{"formula": "trigonal CSi", "sg": "P3m1", "case": "+3% biaxial strain in the (10-10) plane, other dimensions held", "xc": "GFN1-xTB (tight binding)", "hole mass (harmonic mean over directions) [m_e]": 0.887, "energy relative to the unstrained cell [meV/atom]": 30.35, "mean in-plane stress, positive in tension [GPa]": 13.48, "observed": "unstrained CSi (4H, P63mc): hole mass 1 m_e (density-of-states)"}
{"formula": "orthorhombic perovskite BaO3Ti", "case": "+1% uniaxial strain along [010]", "xc": "DFT-PBEsol", "hole mass (harmonic mean over directions) [m_e]": 1.221, "energy relative to the unstrained cell [meV/atom]": 0.732, "uniaxial stress, positive in tension [GPa]": 2.072}